Simulation summary

We ran DD-PBE0 on HSE06 geometries on a boron–nitrogen defect pair (B(Ga)–N(i)) in wurtzite gallium nitride [P6_3mc] (charge +1, spin 1, about Cs symmetry, nucleus: Ga with 4 N at 1.90 to 1.96 Å, 2.74 Å from the atom with the most spin, mean of 2 alike) (remark: the isotropic part lacks core polarization) and found that its isotropic ⁶⁹Ga hyperfine coupling a is 58.5 MHz and its axial ⁶⁹Ga hyperfine coupling b (A∥ = a + 2b) is 11.1 MHz.